Computed values

compound & space group & case & theory & remark & result \\
\hline
trigonal ordered In0.375Ga0.625Se0.75S0.25 & P3m1 & neutral V_In (site 1 of 3), pure-element reservoirs, 48-atom supercell & r2SCAN+D3(BJ) & - & formation energy E_f 2.5 eV \\
cubic Ti5Rh3 & Im-3m & neutral V_Rh, supercell of 32 atoms, under rhodium-rich conditions & r2SCAN+SOC & doubtful: it includes the strain energy of another functional's geometry & formation energy E_f 2.9 eV \\
tetragonal ZrTa2Nb3 & P4/mmm & neutral N_i, 24-atom supercell & DFT-HSE06 & - & average DOS within approximately ±0.4 eV of the Fermi level 1.049 states/eV per atom \\
trigonal Au2AgInSb & P3m1 & (11-20)-oriented surface, thickness t = 8.6 Å & DFT-HSE06 & doubtful & work function 4.5 eV \\
hexagonal TiNiGa & P-62m & (10-10)-oriented surface, thickness t = 17.4 Å & DFT-r2SCAN & - & average DOS within approximately ±0.2 eV of the Fermi level 0.635 states/eV per atom \\
orthorhombic Mg3SSe2 & Immm & - & DFT-HSE06 & - & calculated minimum direct band gap 2.898 eV \\
HfMo2O8 & - & two-dimensional crystal & SCAN & - & electron affinity 5.4 eV \\
ScHfRuCo & P4mm & Zr substituting for Hf, 1 in 8 & DFT-PBEsol & - & average DOS within approximately ±0.4 eV of the Fermi level 0.456 states/eV per atom; maximum spin magnetic moment on a single atom 0.000 μ_B \\
tetragonal TaW2Mo & P4/mmm & - & HSE12s & - & average DOS within approximately ±0.4 eV of the Fermi level 0.352 states/eV per atom \\
tetragonal Zn2SiO4 & I-42m & (101)-oriented surface, thickness t = 12.1 Å & BEEF-vdW & - & surface formation energy 0.7 J/m^2 \\
cubic CaCu4In & F-43m & neutral N_i, 24-atom supercell & HSE12s & - & average DOS within approximately ±0.4 eV of the Fermi level 0.300 states/eV per atom \\
hexagonal ScPd2Ga & P6_3/mmc & (10-10)-oriented surface, thickness t = 11.1 Å & BEEF-vdW & - & calculated band-gap energy 0.0 eV \\